Calculations on Cu2FeO7Rh3 in No. 160 with HSE06 (remark: the magnetic order is undecided) yield a net magnetic moment of 0.00 μB per atom.

Calculations on Ge2Se4Ta in No. 1 with r2SCAN+rVV10 yield a net magnetic moment of 0.00 μB per atom.

Calculations on O7SSrTa in No. 41 with r2SCAN yield a net magnetic moment of 0.00 μB per atom.

With r2SCAN+U+rVV10, we obtain for Fe3O3(OH)3·H2O in No. 1 a net magnetic moment of 0.00 μB per atom.

Calculations on BSiTi in No. 47 with r2SCAN yield a net magnetic moment of 0.00 μB per atom.

Calculations on GeMnTi6 in No. 115 with r2SCAN (remark: the magnetic order is undecided) yield a net magnetic moment of 0.23 μB per atom.

With r2SCAN, we obtain for In2N4SiZn in No. 14 a net magnetic moment of 0.00 μB per atom.

With r2SCAN+rVV10, we obtain for In2MoO6 in Pbcn a net magnetic moment of 0.00 μB per atom.